r²SCAN+rVV10 gives an antipolar o-Hf0.5Zr0.5O2 (001) film (Pbca, freestanding, 6 cation layers thick) (indexed on a 10.0 × 5.2 × 5.1 Å cell, Hf and Zr in alternate planes, bare, doped with 1 La for Hf and 1 interstitial H per 53 Å² cell, dopants in the outermost cation layer) (remark: not checked against measurements; includes a lasting rearrangement of the host) a ⟨ECoN⟩ of La of 5.1, a mean La bond distance of 2.421 Å, an average net Bader charge per La atom of 2.20 e, a d_min(La–H) of 2.74 Å and a mean per-bond change in bond vector at large distances from the dopants of 0.01 Å.
r²SCAN+rVV10 gives an unsupported (111) thin film of fluorite-structured CeO2 (Fm-3m) with 6 cation layers (p(1×2), clean surfaces, 2 substitutional La at Ce sites with 1 O vacancy per 102 Å² cell, dopants in the surface cation layer) (remark: not checked against measurements) a ⟨ECoN⟩ of La of 6.85, a mean La bond distance of 2.470 Å, an average net Bader charge per La atom of 2.17 e, a distance between the two closest La atoms of 7.65 Å, a distance from the O vacancy to the nearest La atom of 4.51 Å and a mean per-bond change in bond vector at large distances from the dopants of 0.00 Å.